Calculated properties

(Li, Hf) co-doped layered hexagonal GaN with 4.17% Li and 8.33% Hf on the cation sites, layers held flat, fully relaxed Ga₄₂Hf₄Li₂N₄₈ supercell, one special quasi-random structure; DFT-LDA (remark: not checked against measurements); energy referenced to the wurtzite polymorph 359.1 meV per formula unit
Sb-substituted AlN in the layered hexagonal phase, kept flat, with Sb at 4.17% cation-site occupancy, fully relaxed Al₄₆Sb₂N₄₈ supercell, one special quasi-random structure; r2SCAN+rVV10 (remark: not checked against measurements); energy referenced to the wurtzite polymorph 274.1 meV per formula unit
NaCl-type GaN with 25% Zn and 25% Sn substitution on the cation sublattice, fully relaxed Ga₂₄Zn₁₂Sn₁₂N₄₈ supercell, one special quasi-random structure; r2SCAN+rVV10 (remark: this method missed its lab check); energy referenced to the wurtzite polymorph 583.3 meV per formula unit
NaCl-type AlN with 8.33% Li and 16.7% Si substitution on the cation sublattice, fully relaxed Al₃₆Si₈Li₄N₄₈ supercell, one special quasi-random structure; GGA-PBEsol (remark: the same calculation in r2SCAN+rVV10 missed its lab check); energy referenced to the wurtzite polymorph 244.7 meV per formula unit
(Mg, Zr) co-doped layered hexagonal Al₀.₇₅Sc₀.₂₅N with 8.33% Mg and 8.33% Zr on the cation sites, layers held flat, fully relaxed Al₂₈Sc₁₂Zr₄Mg₄N₄₈ supercell, one special quasi-random structure; DFT-LDA (remark: not checked against measurements); energy referenced to the wurtzite polymorph 11.0 meV per formula unit
(Sr, Si) co-doped layered hexagonal GaN with 8.33% Sr and 8.33% Si on the cation sites, layers held flat, fully relaxed Ga₄₀Sr₄Si₄N₄₈ supercell, one special quasi-random structure; GGA-PBEsol (remark: not checked against measurements); energy referenced to the wurtzite polymorph 422.4 meV per formula unit
planar-constrained hexagonal h-Zn₀.₆₇Mg₀.₃₃O doped with In on 8.33% of cation sites and charge-balanced by 4.17% cation vacancies, fully relaxed Zn₂₆Mg₁₆In₄O₄₈ supercell, one special quasi-random structure; GGA-PBEsol (remark: not checked against measurements); energy referenced to the wurtzite polymorph 3.0 meV per formula unit
NaCl-type AlN with 8.33% Sr and 8.33% Sn substitution on the cation sublattice, fully relaxed Al₄₀Sr₄Sn₄N₄₈ supercell, one special quasi-random structure; r2SCAN meta-GGA (remark: the same calculation in r2SCAN+rVV10 missed its lab check); energy referenced to the wurtzite polymorph 476.0 meV per formula unit
planar-constrained hexagonal h-Zn₀.₆₇Mg₀.₃₃O doped with Sc on 8.33% of cation sites and charge-balanced by 4.17% cation vacancies, fully relaxed Zn₂₆Mg₁₆Sc₄O₄₈ supercell, one special quasi-random structure; r2SCAN+rVV10 (remark: not checked against measurements); energy referenced to the wurtzite polymorph -9.0 meV per formula unit
rock salt ZnS with Mg on 41.7% of the cation sites, stress-free, one quasi-random Zn28Mg20S48 cell; r2SCAN+rVV10 (remark: this method missed its lab check); energy referenced to the wurtzite polymorph 278.9 meV per formula unit
sphalerite-type GaN with Li and Ti occupying 4.17% and 8.33% of the cation sublattice, respectively, fully relaxed Ga₄₂Ti₄Li₂N₄₈ supercell, one special quasi-random structure; r2SCAN+rVV10 (remark: not checked against measurements); energy referenced to the wurtzite polymorph 43.4 meV per formula unit
rock salt AlN with Mg on 25% of the cation sites and W on 8.33% of the cation sites, stress-free, one quasi-random Al32Mg12W4N48 cell; r2SCAN meta-GGA (remark: the same calculation in r2SCAN+rVV10 missed its lab check); energy referenced to the wurtzite polymorph 107.1 meV per formula unit
sphalerite-type AlN with Ca and Ge occupying 16.7% and 16.7% of the cation sublattice, respectively, fully relaxed Al₃₂Ca₈Ge₈N₄₈ supercell, one special quasi-random structure; GGA-PBEsol (remark: not checked against measurements); energy referenced to the wurtzite polymorph 49.2 meV per formula unit
zinc blende ZnO with Na on 8.33% of the cation sites and Y on 8.33% of the cation sites, stress-free, one quasi-random Zn40Na4Y4O48 cell; r2SCAN meta-GGA (remark: not checked against measurements); energy referenced to the wurtzite polymorph 20.1 meV per formula unit
rock salt Al0.75Sc0.25N with Ca on 4.17% of the cation sites and Hf on 4.17% of the cation sites, stress-free, one quasi-random Al32Sc12Hf2Ca2N48 cell; DFT-LDA (remark: the same calculation in r2SCAN+rVV10 missed its lab check); energy referenced to the wurtzite polymorph 43.7 meV per formula unit
sphalerite-type GaN with Mg and Mo occupying 12.5% and 4.17% of the cation sublattice, respectively, fully relaxed Ga₄₀Mg₆Mo₂N₄₈ supercell, one special quasi-random structure; GGA-PBEsol (remark: not checked against measurements); energy referenced to the wurtzite polymorph 15.2 meV per formula unit
Al-doped zinc-blende ZnO (8.33% of cation sites) with 4.17% compensating cation vacancies, fully relaxed Zn₄₂Al₄O₄₈ supercell, one special quasi-random structure; GGA-PBEsol (remark: not checked against measurements); energy referenced to the wurtzite polymorph 17.9 meV per formula unit
Ca-substituted ZnS in the layered hexagonal phase, kept flat, with Ca at 8.33% cation-site occupancy, fully relaxed Zn₄₄Ca₄S₄₈ supercell, one special quasi-random structure; r2SCAN meta-GGA (remark: not checked against measurements); energy referenced to the wurtzite polymorph 288.5 meV per formula unit
sphalerite-type AlN with Zn and Sn occupying 12.5% and 12.5% of the cation sublattice, respectively, fully relaxed Al₃₆Zn₆Sn₆N₄₈ supercell, one special quasi-random structure; HSE06 on r2SCAN+rVV10 geometries (remark: not checked against measurements); energy referenced to the wurtzite polymorph 5.0 meV per formula unit
NaCl-type GaN with 8.33% Be and 8.33% Zr substitution on the cation sublattice, fully relaxed Ga₄₀Be₄Zr₄N₄₈ supercell, one special quasi-random structure; HSE06 on r2SCAN+rVV10 geometries (remark: the same calculation in r2SCAN+rVV10 missed its lab check); energy referenced to the wurtzite polymorph 751.3 meV per formula unit
NaCl-type AlN with 4.17% Ga and 4.17% Y substitution on the cation sublattice, fully relaxed Al₄₄Ga₂Y₂N₄₈ supercell, one special quasi-random structure; r2SCAN+rVV10 (remark: this method missed its lab check); energy referenced to the wurtzite polymorph 355.4 meV per formula unit
(Ca, Sn) co-doped layered hexagonal GaN with 16.7% Ca and 16.7% Sn on the cation sites, layers held flat, fully relaxed Ga₃₂Ca₈Sn₈N₄₈ supercell, one special quasi-random structure; r2SCAN+rVV10 (remark: not checked against measurements); energy referenced to the wurtzite polymorph 316.0 meV per formula unit
sphalerite-type GaN with Be and Ge occupying 25% and 25% of the cation sublattice, respectively, fully relaxed Ga₂₄Be₁₂Ge₁₂N₄₈ supercell, one special quasi-random structure; GGA-PBEsol (remark: not checked against measurements); energy referenced to the wurtzite polymorph -4.7 meV per formula unit
NaCl-type ZnO with 25% Li and 25% Ga substitution on the cation sublattice, fully relaxed Zn₂₄Li₁₂Ga₁₂O₄₈ supercell, one special quasi-random structure; DFT-LDA (remark: the same calculation in r2SCAN+rVV10 missed its lab check); energy referenced to the wurtzite polymorph 23.0 meV per formula unit